Simulation summary

formula; case; theory; remark; ΔE_TS relative to the clean surface (gas-phase reference for both) [eV]
Co(CO)3(NO)(ads) → Co(CO)2(NO)(ads) + CO(ads) on the Si-terminated (111) surface of CoSi2 at a CH3 precoverage of 5.4 nm⁻²; slab cell with a surface area of 1.12 nm²; RPBE//rev-vdW-DF2; "the surface itself rearranges; it binds differently on the clean surface; the clean surface's value is doubtful"; 0.42